Computed values

The Au_Si–Cr_i complex in diamond cubic elemental silicon [Fd-3m] (charge +1, spin 1, about C3v symmetry, nucleus: Au with 4 Si at 2.36 to 2.49 Å and 1 Cr at 2.59 Å, part of the defect, 2.59 Å from the atom with the most spin) was studied in DD-PBE0 on HSE06 geometries (remark: may be spin-contaminated), where its Voronoi spin population of the atom equals -0.258 electrons. A Zn atom (with a share of the trapped electrons; neighbours O at 1.92, 1.98 and 2.34 Å; nearest metal Zn at 2.51 Å; 1.62 Å from the defect) at an O vacancy (charge 0; the missing O was bonded to 2 In and 2 Zn; nearest metals Zn at 1.5 Å, Zn at 1.6 Å, In at 2.3 Å, In at 2.6 Å and Zn at 2.9 Å) in amorphous ternary oxide containing indium and zinc in a mole ratio of 1 to 2 was studied in LAK ΔSCF on r2SCAN geometries (remark: not checked against measurements; a learned potential made the glass), where its Zn 2p chemical shift in binding energy, referenced to the average of all Zn sites in the defect-free film equals 0.07 eV. Within DD-r2SCAN, the La_Hf–Va_O complex in ferroelectric orthorhombic hafnium(IV) oxide (most favourable atomic arrangement for each defect charge) (remark: the supercell may bias an open shell's anisotropy; not checked against measurements) is found to have a slope of the defect formation energy versus biaxial strain in the (001) plane (tensile positive) for charge state 0 of -160 meV/% and a formation energy change per unit tensile strain under [100] uniaxial stress, defect charge 0 of -55 meV/%. Within r2SCAN, oxygen interstitial (O_i) in amorphous In-Zn oxide with In:Zn = 5:1 (at a site where it relaxes in charge state 0 to a peroxide ion, with O–In bonds of 2.12 and 2.19 Å on one O and 2.18 and 2.42 Å on the other) (remark: a learned potential made the glass; not checked against measurements, and a related check on crystals missed; a single hole may be bound too weakly; one site in one model) is found to have a (-/2-) double acceptor level below the conduction band of 0.56 eV and a (-/2-) double acceptor level above the valence band of 0.39 eV. Within LAK on r2SCAN geometries, Zn2SnO4 (P4122) with Ti on 12.5% of the Zn sites (3.1×10²¹ cm⁻³) (periodic array of neutral dopants, site beside 6 O, at the undoped r2SCAN lattice, no spin-orbit coupling) (remark: not checked against measurements; dopant states pin the Fermi level, so the carrier count is an estimate; the valence band edge is ill-defined) is found to have a doping-induced valence-band-edge shift ΔEv for the lowest split component (majority spin) of -0.140 eV, a share of the majority-spin VBM spectral weight carried by the lowest split level of 47 %, a doping-induced shift of the second-lowest level of the split valence band edge (majority spin) of 0.046 eV and a spectral weight of the second-lowest majority-spin level derived from the valence-band edge of 26 %. An ordered monolayer of the carboxylic acid C9H18O2 (R-COOH → RCOO* + H*, R = octyl, H* on a surface anion) on clean rutile SnO2(110) (areal density 4.66 nm⁻², 2-molecule supercell) was studied in optB88-vdW on rev-vdW-DF2 geometries (remark: not checked against measurements; sensitive to the slab's thickness; not every molecule is bonded to the surface; protons moved, so the layer isn't quite the equation's product), where its reaction energy per molecule relative to the uncoated surface and gas-phase molecules (negative = favorable) equals -2.77 eV. A Ga atom (bonded to 6 O; 3.46 Å from the defect) at an O vacancy holding one H (charge -1; as H on metal; the missing O was bonded to 3 Ga; nearest metals Ga at 1.5 Å, Ga at 1.7 Å, Ga at 2.0 Å, Ga at 3.1 Å and Ga at 3.3 Å) in a-Ga2O3 was studied in r2SCAN (remark: such values missed their lab check; a learned potential made the glass; metals trap two of the electrons), where its ⁷¹Ga C_Q equals -12.9 MHz and its quadrupole asymmetry parameter η equals 0.85. Within PBEsol on HSE06 geometries, C on O's site next to F on O's site in HfZrO4 [Pc] (polar orthorhombic phase, Hf and Zr in alternate (001) planes, charge 0, spin 1/2, on the O site with 1 Hf and 2 Zr at a mean 2.11 Å and the O site with 2 Hf and 2 Zr at a mean 2.19 Å, about C1 symmetry) (remark: this charge is never the stable one) is found to have a sum of C atomic spin populations of 0.61 electrons, a sum of F atomic spin populations of 0.00 electrons, a sum of Hf atomic spin populations of 0.05 electrons, a sum of O atomic spin populations of 0.24 electrons and a sum of Zr atomic spin populations of 0.09 electrons.